Calculated properties

the BaNiF$_6$(10$\bar{1}$0)/Lu$_2$Ti$_2$O$_7$(100) heterointerface was studied in r2SCAN+rVV10 with HSE06 band edges, where its valence band offset ΔE$_v$ (positive if lower in Lu$_2$Ti$_2$O$_7$) equals -2.24 eV and its conduction band offset ΔE$_c$ (positive if lower in Lu$_2$Ti$_2$O$_7$) equals -2.53 eV.
Within r2SCAN+rVV10 with HSE06 band edges, the RbHoO$_2$(10$\bar{1}$4)/As$_2$Te$_3$(201) heterointerface (remark: 4f levels left out) is found to have a valence band offset ΔE$_v$ (positive if lower in As$_2$Te$_3$) of -1.06 eV and a conduction band offset ΔE$_c$ (positive if lower in As$_2$Te$_3$) of 3.34 eV.